In2(NH2)S2Cl (Pmmn) by HSE06+D3 -> theoretical band-gap energy 2.31 eV
ZnAlPSe (R3m) by r²SCAN+rVV10 -> formation energy per atom -0.76 eV atom⁻¹
Ni4Zn3Te (0 0 1) (P4/nmm) by DFT (r2SCAN) -> specific surface energy 0.09 J m-2
RhGaAl2 (P6_3/mmc) by DFT (r2SCAN) -> bulk modulus B 146 GPa